r2SCAN meta-GGA predicts that LiTlZn2O4 (space group I-42m) has a B/G of 3.53, a longitudinal sound velocity vL of 4.56 km s⁻¹, a S-wave velocity VS of 2.07 km s⁻¹, an average acoustic velocity of 2.33 km s⁻¹, a Debye temperature θD of 298 K and an amorphous limit of the lattice thermal conductivity of 0.89 W/mK.
r2SCAN+U gives SnVF5 (space group Immm, No. 71) a net magnetization of 0.0 μB per atom.